Task: estimate the r2SCAN result for the (0001) facet of rhombohedral InGaO₃ (R3̄) (18.8 Å thin film).
Answer: calculated smallest direct gap 2.341 eV
As measured, bulk InGaO3 (β-Ga2O3 type, C2/m) has a band gap of 3.3 eV (approximate).

Q: What does PET-OMat-S (machine-learned potential) give for orthorhombic Al₂Ru₃Nb (Cmmm)?
A: The lowest optical phonon at the zone centre (negative if imaginary) is 132.2 cm⁻¹.

Task: estimate the HSE06 result for the (110) facet of orthorhombic NbBiTe₄ (Imma) (5.7 Å thin film).
Answer: calculated smallest direct gap 0.414 eV

Q: What does LDA give for the (001) surface of PdSb2 (C2/c) (6.0 Å film)?
A: The work function is 4.92 eV.

Q: What does PBE give for the (112̄0) facet of trigonal Ga₂CO (P3m1) (10.0 Å thin film) (remark: doubtful)?
A: The density of states within about 0.2 eV of the Fermi level is 0.093 states/eV per atom.

Q: What does PET-MAD-S 1.6 (machine-learned potential) give for monoclinic Al₅As₃Sb₂ (Cm)?
A: The transverse speed of sound in a polycrystal is 2.973 km/s and the elastic Debye temperature is 334.4 K.

Q: What does rev-vdW-DF2 give for a nanosheet of orthorhombic Sn₂SSe (Pmc2₁) (1-layer slab)?
A: The cleavage energy is 0.50 J/m2.

Task: estimate the HSE06 result for the (110) facet of cubic HgTe (F4̄3m) (11.5 Å thin film).
Answer: ionization energy 5.29 eV
Experimentally, HgTe (F-43m) has an ionisation energy of 5.5 eV (photoelectric threshold).